Task: estimate the BEEF-vdW result for AgPdY2 in #123.
Answer: ρλ figure of merit for basal-plane transport 9.512 10⁻¹⁶ Ω m² and (ρλ)_c 10.07 10⁻¹⁶ Ω m²

Task: estimate the PBEsol+SOC result for AsCo2LaSb in #42 (remark: doubtful: it includes the strain energy of another functional's geometry).
Answer: mixing energy relative to LaCo2As2 and LaCo2Sb2 in the I4/mmm structure 6.747 meV atom⁻¹

Task: estimate the HSE03+SOC result for AsPtZn in #216.
Answer: computed bandgap energy 0.00 eV

Task: estimate the rev-vdW-DF2 result for HfTiMo2Si4 in Pm.
Answer: near-Fermi-level density of states (DOS, window half-width ≈ 0.2 eV) 0.483 states/eV per atom

Q: What does r2SCAN+SOC give for Sr2Lu2Cu2Se3S3 in Cm?
A: The atomic volume is 22.4 Å³ per atom.

Task: estimate the r2SCAN+D3(BJ) result for arsenic(III) fluoride in #40.
Answer: atomic volume 16.5 Å³ per atom

Q: What does r²SCAN give for lutetium pyrosilicate in #14?
A: The lowest zone-centre optic mode frequency (negative when imaginary) is 56.79 1/cm, the average high-frequency dielectric constant is 3.133 and the static refractive index n(0) averaged over directions is 1.770.
In experiments on Lu2Si2O7 (C2/m), the refractive index is 1.74 (Ce-doped).

Q: What does optB88-vdW give for Al2NiPt in #8?
A: The atomic volume is 14.0 Å³ per atom.

Q: What does GGA-PBEsol give for Bi2MgNa2Sr in #115?
A: The bulk modulus K is 20 GPa.

Task: estimate the HSE result for AlGa7N8 in #156.
Answer: computed lowest direct bandgap 3.403 eV

Q: What does PET-OMat-S (machine-learned potential) give for SrRuIrSi2 in I-4m2?
A: The atomic volume is 18.2 Å³ per atom.

Q: What does rVV10 give for Br2HfS2 in #2?
A: The atomic volume is 26.3 Å³ per atom.

Task: estimate the GGA-PBEsol result for SiSnSrZn2 in #107 (lattice fixed to that of SrZn2GaSi).
Answer: (ρλ)_c 26.79 10⁻¹⁶ Ω m²

Task: estimate the r2SCAN+rVV10 result for CoPd7 in #225.
Answer: atomic volume 14.4 Å³ per atom

Task: estimate the mBEEF result for BiHfNi in #216.
Answer: computed bandgap energy 0.00 eV

Task: estimate the r²SCAN result for YAgSn2S4 in P2/m (-1% uniaxial strain along [001]) (remark: doubtful).
Answer: average high-frequency dielectric constant 10.94 and static refractive index n(0) averaged over directions 3.308

Q: What does GGA-PBEsol give for Cu2GeLa2Si in #99 (lattice fixed to that of La2Ru2GeSi)?
A: The near-Fermi-level density of states (DOS, window half-width ≈ 0.2 eV) is 0.627 states/eV per atom, the isotropically averaged Drude plasma energy is 2.552 eV, the free-carrier plasma energy in the ab plane is 2.956 eV, the Drude plasma energy ħω_p along the c axis is 1.436 eV, the orientation-averaged ρλ product is 32.02 10⁻¹⁶ Ω m² and the ρλ figure of merit for basal-plane transport is 24.97 10⁻¹⁶ Ω m².

Task: estimate the PET-OMAD-S (machine-learned potential) result for AsCaLi in #139.
Answer: atomic volume 21.1 Å³ per atom

Task: estimate the SOGGA result for C4Ge3Pb in #6.
Answer: near-Fermi-level density of states (DOS, window half-width ≈ 0.2 eV) 0.217 states/eV per atom

Task: estimate the OFR2 result for GaRhSr in #129.
Answer: formation energy per atom -0.64 eV/atom

Q: What does MACE-MPA-0 (machine-learned potential) give for Ba4O3 in #215 (remark: without LO-TO splitting)?
A: The maximum zone-center phonon frequency (no LO-TO splitting) is 296 1/cm.

Task: estimate the GGA-PBEsol result for AsBa4Mg2Sb3 in #8 (remark: doubtful).
Answer: average high-frequency dielectric constant 10.44 and static refractive index n(0) averaged over directions 3.231

Q: What does HSE give for Fe2NiPt5 in #139?
A: The formation energy per atom is -0.49 eV/atom.

Q: What does HSE give for YScGa2N4 in C2/m (on the lattice of YScIn2N4)?
A: The computed bandgap energy is 2.38 eV.